Simulation summary

Formula  Space group  Case  Theory  Remark  Result
2 H added to a regular C-C bond near the interface of SiO₂ on polar-face 4H-SiC (model 4)  -  4H-SiC(0001) Si-face/SiO₂, interface no. 1, 1.1 Å on the semiconductor side  HISS  one site in one model; the passivant doesn't stay bonded at the defect; its depth differs with its charge; the same calculation in HSE06 missed its lab check  ε(+2/0) − E_VBM, 4H-SiC 0.71 eV
2H-phase MoSe₂ (P63/mmc) with 4.17% Mn-for-Mo substitution (dopant concentration 6.7×10²⁰ cm⁻³)  -  bulk layered crystal, periodic neutral dopants, undoped r2SCAN+rVV10 lattice, site symmetry mm2, no SOC  LAK on r2SCAN+rVV10 geometries  not checked against measurements; another form is close in energy, and other methods may prefer it; the valence band edge is ill-defined  computed mean position of the second-lowest majority-spin-channel impurity band within the gap with respect to the valence-band top 0.82 eV; computed E_min − E_VBM of the second-lowest majority-spin impurity band in the gap 0.58 eV; computed E_top of the second-lowest majority-spin gap impurity band, referenced to EV 1.06 eV; occupancy of the second-lowest majority-spin band of impurity states in the forbidden gap 0.0 %; share on Mn of the second-lowest majority-spin impurity band in the gap 24 %; contribution from atoms neighbouring the Mn impurity to the second-lowest-lying majority-spin defect band in the gap 27 %
hexagonal GaN  P6₃mc, no. 186  Sc_Ga at an a-type edge threading dislocation, Burgers vector 1/3⟨11-20⟩, line along [0001], glide plane (1-100), core structure: 5/7 ring, one defect per 10.4 Å of line  HSE06 on r2SCAN geometries  not checked against measurements  thermodynamically stable defect charge state at the core, EF at 51% of the band gap above the VBM 0.00 e; thermodynamically stable defect charge state in bulk, EF at 51% of the band gap above the VBM 0.00 e; ε(0/-1) − E_VBM,bulk at the core 2.57 eV; ε(-1/-2) − E_VBM,bulk at the core 2.76 eV
single Co adatom on the Al_0.75Ag_0.25 top layer of Al(111)  -  -  r2SCAN+rVV10  a lower site may have been missed; the adatom is metastable, as it's lower once it enters or rearranges the surface; functionals disagree on its spin; the added element's arrangement is assumed  shortest adatom–Al bond length at the global-minimum site 2.38 angstrom; adatom height at the lowest-energy site, relative to the outermost atom of the clean surface 1.64 angstrom; abs(ms) of the adatom from Hirshfeld partitioning, lowest-energy adsorption site 1.95 μB